First-principles data

[PET-MAD-S 1.6 (machine-learned potential)] Sr2PtPd3 (space group R-3m), -0.8% biaxial strain parallel to (10-10): total energy per atom referenced to zero strain = 1.375 meV atom⁻¹, mean in-plane stress (negative in compression) = -1.321 GPa
[GGA-PBEsol] Fe7Pt (space group Im-3m), fixed Fe7Ni cell (remark: without LO-TO splitting): top zone-centre optical mode = 374 1/cm
[HSE] SrGeN2 (space group I-42d): volume = 14.3 Å^3/atom
[r²SCAN] Sr2CAs2ClBr (space group Cm), under uniaxial strain of -1% in the [010] direction (remark: without LO-TO splitting): top zone-centre optical mode = 1121 1/cm
[r²SCAN] Au2MgZnAs2 (space group P-4m2) (remark: doubtful: it relaxed to a cell whose proportions differ from the given one's by over 8%): heat of formation = -0.14 eV/atom
[GGA-PBEsol] MoAg (space group P2_1/m): bulk modulus = 180 GPa
[PET-OMat-S (machine-learned potential)] ScSeH (space group P-6m2): stiffness matrix element C44 = 66.70 GPa, ν (Hill average) = 0.173, polycrystalline longitudinal sound velocity = 5.888 km s⁻¹, transverse elastic wave velocity in the polycrystal = 3.703 km s⁻¹, θD from elastic constants = 503.4 K
[PET-OMat-S (machine-learned potential)] La2Cu2GeSn (space group P-6m2) (remark: without LO-TO splitting): top zone-centre optical mode = 205 1/cm
[r²SCAN] La2GaSe (space group R-3m): out-of-plane (c-axis) ρλ product = 46.75 10⁻¹⁶ Ω m²
[HSE] FeIr2Mg3 (space group P4/mmm) (remark: not the ground state): average DOS within approximately ±0.2 eV of the Fermi level = 0.224 states/eV per atom, spin polarization P close to the Fermi level = 1.44 %, maximum local spin moment = 3.328 μB
[HSE] La3GaO (space group Pm-3m): bulk modulus = 73 GPa
[r²SCAN] CaHg2 (space group Imma) (remark: doubtful; without LO-TO splitting): top zone-centre optical mode = 200 1/cm
[rVV10] Sb4Se3 (space group R-3m): volume = 29.7 Å^3/atom
[HSE] Na2HgSiSe4 (space group I-42m): computed lowest direct bandgap = 2.074 eV
[SCAN+rVV10] AgInZrSe3 (space group P2_1/m): volume = 25.0 Å^3/atom
[DD-RSH-CAM+SOC] SrVNO2 (space group Ima2), fixed SrNbNO2 cell: computed energy gap = 3.56 eV
[r²SCAN] SrAlPd2Ga (space group I-4m2): phonon resistivity ρph perpendicular to c at T = 300 K = 10.74 micro-ohm cm, c-axis electron-phonon resistivity at 300 K = 33.50 micro-ohm cm, electron-phonon coupling constant λ = 0.445, electron mean free path λ (300 K) = 8.506 nm
[DD-r2SCANH] GaAlN2 (space group I-42d), -0.75% biaxial strain parallel to (001): computed lowest direct bandgap = 4.925 eV
[HSE] TiCoGe (space group P6_3/mmc), fixed MnCoGe cell: average DOS within approximately ±0.2 eV of the Fermi level = 0.249 states/eV per atom, spin polarization P close to the Fermi level = -4.72 %, maximum local spin moment = 1.374 μB
[HSE] AlAgSeS (space group P3m1): calculated density = 5.131 g/cm^3, mean NN distance = 2.490 Å, cell length a = 3.623 Å, c = 21.00 Å, mean distance between the aluminum site and the 6 closest atoms = 2.493 Å
[r²SCAN] Ag2CuAsS4 (space group I-4): orientationally averaged effective hole mass (harmonic average) = 0.318 m_0
[rSCAN] MgSnTe2 (space group R-3m): average DOS within approximately ±0.2 eV of the Fermi level = 0.016 states/eV per atom
[GGA-PBEsol] Ti2AgNiAl2 (space group P-6m2): volume = 14.9 Å^3/atom
[HSE] BaCdH2O2At2 (space group Cm): volume = 25.9 Å^3/atom